Calculated properties

When a surface Rh atom (bonded to 9 Rh, and to Hf of the adsorbate; level with the adsorbate-free surface's top heavy atom) beside the adsorbed product of the step HfCl4 → HfCl3* + Cl* on pristine rhodium (111) substrate (coverage 1.01 per nm²) is calculated with r2SCAN on r2SCAN+rVV10 geometries (remark: the product may have lower forms), the Bader charge of Rh (ground state) is -0.39 e and the Bader charge of Rh (with the core hole, counting its charge) is -0.45 e.